At the LAK on r2SCAN geometries level, an O atom (bonded to 1 In, 1 Ga and 2 Zn; 3.49 Å from the defect) at an O vacancy holding one H (charge -1; as H on metal; the missing O was bonded to 2 In and 1 Zn; nearest metals In at 2.0 Å, In at 2.1 Å, Zn at 2.4 Å, Ga at 2.8 Å and Ga at 2.9 Å) in amorphous InGaZnO4 (remark: such values missed their lab check; a learned potential made the glass; metals trap two of the electrons, and in HSE06 such forms are almost never as stable as charge +1) shows a quadrupole coupling C_Q of ¹⁷O of 1.55 MHz.

According to r2SCAN with semicore states, an O atom (bonded to 4 In at 2.12 to 2.39 Å) in non-crystalline In-Ga oxide of metal composition In:Ga = 3:1 (defect-free quenched configuration #2) (remark: such values missed their lab check; a learned potential made the glass) has a quadrupole coupling C_Q of ¹⁷O of 3.26 MHz.

At the DFT-r2SCAN level, an O atom (bonded to 1 In and 2 Zn; 3.53 Å from the defect) at interstitial H (charge -1; as H on metal; nearest metals In at 2.0 Å, In at 2.1 Å, Zn at 2.4 Å, Zn at 2.6 Å and Zn at 2.7 Å) in non-crystalline In-Zn oxide of metal composition In:Zn = 1:3 (remark: such values missed their lab check; a learned potential made the glass; usually not the lowest form at this charge) shows a quadrupole coupling C_Q of ¹⁷O of 3.76 MHz and a field-gradient asymmetry η of 0.80.

According to DFT-r2SCAN, an O atom (bonded to 2 In and 1 Ga at 1.86 to 2.10 Å) in amorphous In-Ga-Zn oxide (In:Ga:Zn = 2:2:1) (defect-free, quenched sample 6) (remark: such values missed their lab check; a learned potential made the glass) has a quadrupole coupling C_Q of ¹⁷O of 4.88 MHz and a field-gradient asymmetry η of 0.64.

According to HSE06 on r2SCAN geometries, an O atom (bonded to 3 In and 1 Ga; 2.76 Å from the defect) at interstitial H (charge +1; as a hydroxyl; nearest metals In at 2.6 Å, In at 2.8 Å, In at 2.8 Å, In at 3.0 Å and Ga at 3.1 Å) in amorphous indium gallium zinc oxide with an atomic ratio of In:Ga:Zn = 2:1:1 (remark: such values missed their lab check; a learned potential made the glass; the sign means little, as η is near 1) has a quadrupole coupling C_Q of ¹⁷O of 2.70 MHz.